First-principles data

compound & theory & unrelaxed work of separation W$_{sep}$ [J m-2] & vertical separation d$_{z}$ at the interface [Å] & WF of the contact [eV] & vacuum level change (sheet-covered minus bare surface) [eV] \\
\hline
monolayer Bi2Se3 on Ti2CCl2 & r²SCAN+rVV10 & 0.247 & 3.369 & 4.448 & 0.347 \\
NiTe$_{2}$/BiOI monolayer & r²SCAN+rVV10 & 0.235 & 3.667 & 4.658 & -0.031 \\